* Ag2Cr2SiS6 (space group C2/m, no. 12), I_{S} center (3-fold site), 1 in 18: r2SCAN meta-GGA (remark: not the ground state) net spin moment of the cell 17 μB, largest spin moment on one atom 2.771 μB
* Co6BSn2 (1 1 1) surface (space group Fm-3m, no. 225), 17.2 Å film: HSE06 hybrid DFT (remark: doubtful) work function 4.2 eV
* SrCuO2 (space group Cmmm): HSE06 hybrid DFT theoretical band gap 0.0 eV [experiment: SrCuO2 (phase not stated): optical gap = 1.8 eV (charge-transfer gap)]
* LaAlSi2 (11-20) surface (space group P-3m1, no. 164), 4.2 Å film: HSE06 hybrid DFT work function 3.8 eV
* Pd7SnP2Te2 (space group I4/mmm, no. 139), Sb_{Te} center, 1 in 4: HSE06 hybrid DFT (remark: doubtful: the average over energy may be far from the value at the Fermi level itself, and can even change the other way) density of states within about 0.4 eV of the Fermi level 0.303 states/eV per atom
* Co3Ni3Cu (space group P63/m, no. 176): GGA-PBEsol (remark: without LO-TO splitting) highest zone-center phonon frequency 302 cm⁻¹
* Au7Al3 (space group P63mc), In substituting for Al, 1 in 12: HSE06 hybrid DFT substitution energy 0.4 eV
* AgCuSnTe3 (space group P21/m, no. 11), V_{Cu}⁰ center, 24-atom cell, from the pure elements: r2SCAN meta-GGA (remark: doubtful: the cells may differ in a second way, such as a distortion that only some of them made, so their differences needn't come from the stated change) formation energy 0.4 eV
* D024 TiPd3 (space group P63/mmc), Li substituting for Pd (site 2 of 2), 1 in 36: SevenNet-0 (machine-learned potential) substitution energy 0.3 eV
* TiVCrMn (1 1 0) surface (space group P4mm, no. 99), 10.2 Å film: HSE06 hybrid DFT (remark: doubtful: a missing or small moment may come from starting with too little spin, or none) density of states within about 0.2 eV of the Fermi level 0.861 states/eV per atom
* In2F3 (space group C2/m), (010) surface, 8.6 Å film: EV93 theoretical band gap 1.4 eV
* Zr6C2N (space group P42/mnm, no. 136): PET-OMAD-S (machine-learned potential) lowest optical phonon at the zone centre (negative if imaginary) 36.49 cm⁻¹
* TaNbO5 (space group P21/m, no. 11), N_{O} center (next to 3 Nb), 5% N: GGA-PBEsol (remark: doubtful: the moment doesn't fit the electron count, so bands are partly filled on this k-mesh) net spin moment of the cell 0.876 μB, largest spin moment on one atom 0.409 μB
* Li2AgMnCl6 (space group P1, no. 1), Cl_{i}⁰ center, 30-atom cell: PBEsol+DMFT largest lasting moment of a d shell in the paramagnet 4.132 μB, largest instantaneous moment of a d shell 4.219 μB
* Zr2TaSi2 (space group P4/mbm): HSE06 hybrid DFT density of states within about 0.2 eV of the Fermi level 0.300 states/eV per atom
* Sc3Co2In4 (space group P-6, no. 174), Fe_{Co} center (6-fold site), 1 in 6: r2SCAN meta-GGA substitution energy 0.6 eV
* AuCu (space group Pm-3m), (110) surface, 8.6 Å film: GGA-PBEsol theoretical band gap 0.0 eV
* Zr4FeAg, thin (110)-oriented layer, about 9 Å thick, with Ta for the outermost Zr: vdW-DF-cx density of states within about 0.2 eV of the Fermi level 1.144 states/eV per atom
* Ta2NbWS8 (space group P-6m2, no. 187): r²SCAN+rVV10 lattice constant a 3.288 Å, lattice constant c 24.69 Å
* Sr2Pt3PdAl4 (space group P-4m2, no. 115), V_{Al}⁰ center (site 1 of 3), 30-atom cell, from the pure elements: DFT-LDA (remark: doubtful: it includes the strain energy of another functional's geometry) formation energy 2.5 eV
* InAl2P2As (1 0 0) surface (space group I-4m2, no. 119), 4.0 Å film: r²SCAN+D4 ionization potential 5.7 eV
* Na4GaI5 (1 1 0) surface (space group C2/m, no. 12), 8.6 Å film: GGA-PBEsol ionization potential 5.3 eV
* K2SbBr5 (space group C2, no. 5): r2SCAN meta-GGA mean electron effective mass 0.51 electron masses
* Sc2NiCu6 (0 0 1) surface (space group C2/m, no. 12), 11.2 Å film: GGA-PBEsol work function 3.6 eV